Computed values

compound, symmetry, theory, Curie-Weiss temperature Θ_CW (4f moments not included) [K]
Sm3IrO7, Pm, DFT (r2SCAN), -69